compound & system & theory & result \\
\hline
an isolated pair of neutral N and Pd atoms & lowest electronic state found, spin-unrestricted & scalar-relativistic r2SCAN & ⟨S²⟩ at 1.6 Å 3.77 \\
an isolated pair of neutral Kr and Os atoms & lowest electronic state found, spin-unrestricted & scalar-relativistic r2SCAN & ⟨S²⟩ at 2.4 Å 6.01; ⟨S²⟩ at 2.6 Å 6.01; ⟨S²⟩ at 2.8 Å 6.01; ⟨S²⟩ at 3 Å 6.01; ⟨S²⟩ at 3.25 Å 6.02 \\
isolated neutral Ta–Tl atom pair & spin treatment: unrestricted, state: lowest found & scalar-relativistic r2SCAN & ⟨S²⟩ at 0.45 Å 0.00; ⟨S²⟩ at 0.5 Å 2.01; ⟨S²⟩ at 0.6 Å 2.01; ⟨S²⟩ at 0.7 Å 2.05; ⟨S²⟩ at 0.8 Å 2.16; ⟨S²⟩ at 0.9 Å 2.26 \\
isolated neutral C–Cr atom pair & spin treatment: unrestricted, state: lowest found & scalar-relativistic r2SCAN & ⟨S²⟩ at 0.1 Å 0.00; ⟨S²⟩ at 0.125 Å 0.00; ⟨S²⟩ at 0.15 Å 0.00; ⟨S²⟩ at 0.2 Å 0.00; ⟨S²⟩ at 0.25 Å 0.00; ⟨S²⟩ at 0.3 Å 0.00 \\
isolated neutral Ge–I atom pair & spin treatment: unrestricted, state: lowest found & scalar-relativistic r2SCAN & ⟨S²⟩ at 1.3 Å 0.76; ⟨S²⟩ at 1.4 Å 0.76; ⟨S²⟩ at 1.5 Å 0.76; ⟨S²⟩ at 1.6 Å 0.76; ⟨S²⟩ at 1.8 Å 0.76; ⟨S²⟩ at 2 Å 0.76 \\
isolated neutral H–Os atom pair & spin treatment: unrestricted, state: lowest found & scalar-relativistic r2SCAN & ⟨S²⟩ at 0.7 Å 3.77; ⟨S²⟩ at 0.8 Å 3.75; ⟨S²⟩ at 0.9 Å 3.75; ⟨S²⟩ at 1 Å 3.75; ⟨S²⟩ at 1.1 Å 3.75; ⟨S²⟩ at 1.2 Å 3.76 \\
isolated neutral Nb–In atom pair & spin treatment: unrestricted, state: lowest found & scalar-relativistic r2SCAN & ⟨S²⟩ at 2.4 Å 12.01 \\
isolated neutral Fe–W atom pair & spin treatment: unrestricted, state: lowest found & scalar-relativistic r2SCAN & ⟨S²⟩ at 0.3 Å 6.03; ⟨S²⟩ at 0.35 Å 6.01; ⟨S²⟩ at 0.4 Å 6.03; ⟨S²⟩ at 0.45 Å 6.01; ⟨S²⟩ at 0.5 Å 6.01; ⟨S²⟩ at 0.6 Å 6.01 \\